DFT results

crystal, case, method, remark, "surface binding energy of the adsorbate, Eb (negative if bound) [eV]", change in adsorption energy relative to the clean surface (positive = weaker binding) [eV]
"N(CH3)2-precovered (3.6 nm⁻²), Si-terminated CoSi2(111) with adsorbed CoCl2", 1.12 nm² cell, rev-vdW-DF2, this method missed its lab check on clean surfaces, -3.43, 0.13